compound; space group; system; method; result
Ga4N3As; P3m1, No. 156; +1.5% uniaxial strain along [1-100]; r2SCAN+SOC; "density of states N(E) averaged over approximately E_F ± 0.2 eV 0.076 states/eV per atom; strain energy 1.599 meV/atom; uniaxial stress σ (positive in tension) 2.730 GPa"
TiAl2Si; I-4m2, No. 119; -; PBEsol+SOC; "density of states N(E) averaged over approximately E_F ± 0.2 eV 0.238 states/eV per atom; ⟨v_F⟩ 2.855 10⁵ m/s"